Simulation summary

1. bare (010) surface of β-Ga2O3, top Ga atom (originally bonded to 3 O) carrying 3 Cl and 1 TMEDA (the surface has 3 H on its O atoms; TMEDA = tetramethylethylenediamine), 1.37 nm² slab cell: r²SCAN+rVV10 (remark: a state may be metastable; the surface is metastable, as it has a lower form) outward displacement of the Ga atom 1.95 Å, number of the Ga atom's remaining bonds to the surface 2
2. amorphous InGaZnO_x (In/Ga/Zn molar ratio 1/1/4), Zn atom (bonded to 4 O; 3.81 Å from the defect) at interstitial H (charge +1; as a hydroxyl; nearest metals Zn at 2.4 Å, Zn at 2.4 Å, Zn at 2.5 Å, Zn at 2.7 Å and In at 2.7 Å): DFT (r2SCAN) (remark: not checked against measurements; a learned potential made the glass; without the cell's charged background, about 0.2 eV higher per unit of positive charge; with the core hole its sign may differ) initial-state Zn 1s binding-energy shift (relative to its element's mean in the defect-free film) 0.34 eV, initial-state Zn 1s binding-energy shift (relative to the same atom without the defect) 0.37 eV